Simulation summary

Compound	Space group	System	Functional	Remark	Result
pristine W(110)	-	surface W atom (bonded to H and 10 W; level with the adsorbate-free surface's top heavy atom; one of 6 alike) beside reacted AsH3 (split into As (on W) and 3 × H (on W)), coverage 0.88 per nm²	r2SCAN on r2SCAN+rVV10 geometries	other products may be lower	atoms-in-molecules (AIM) charge on W in the ground state 0.12 e; Bader charge on core-ionised W, counting the hole's positive charge -0.47 e; spread of the W 4f7/2 initial-state shifts across like atoms (highest minus lowest) 0.12 eV
2H-tungsten diselenide	P63/mmc, No. 194	O-on-Se substitution next to a vacancy on the W sublattice, 2H polytype, at the measured lattice, charge -2	r²SCAN	the ground state's spin is unsure	avg. Bader charge (2 W sites, 3.5 Å from defect center) 1.15 e; QTAIM charge of a single Se atom 4.1 Å away from the defect centre -0.56 e; QTAIM charge of a single Se atom 4.2 Å away from the defect centre -0.56 e; avg. Bader charge (2 W sites, 4.3 Å from defect center) 1.12 e
2H-tungsten disulfide	P63/mmc, No. 194	Cl-on-S substitution, 2H polytype, at the measured lattice, charge +1	r²SCAN	-	avg. Bader charge (3 W sites, 2.5 Å from defect center) 1.35 e; avg. Bader charge (7 S sites, 3.2 Å from defect center) -0.67 e; avg. Bader charge (3 S sites, 3.5 Å from defect center) -0.69 e; avg. Bader charge (2 W sites, 4.0 Å from defect center) 1.36 e; avg. Bader charge (4 S sites, 4.5 Å from defect center) -0.65 e
lone tungsten atom on a free-standing one-layer 1T-SnS2 membrane with one missing S atom in the top face	-	where it lands from below	r2SCAN+rVV10	-	Bader partial charge of tungsten 1.31 e; Hirshfeld-partitioned spin magnetization on W 1.87 Bohr magnetons; total spin magnetic moment 2 Bohr magnetons; closest W–S distance 2.21 Å
Ta-site W in amorphous Ta50Si20N30	-	mean over sites	r²SCAN	a learned potential made the glass	Bader partial charge of tungsten 0.56 e; atomic volume of W from Bader analysis 16.4 Å³; magnetic moment of W 0.0 Bohr magnetons; nearest-neighbour distance from W 2.09 Å
Ti3SiC2 (titanium silicon carbide)	P63/mmc, No. 194	W interstitial migration	r²SCAN	-	tungsten Bader net charge in the minimum-energy state -0.78 e; m_W, lowest-energy state 0.0 Bohr magnetons; ΔV_rel (ground state) 15.6 Å³; closest W-Si contact in the lowest-energy structure 2.37 Å; closest W-Ti contact in the lowest-energy structure 2.56 Å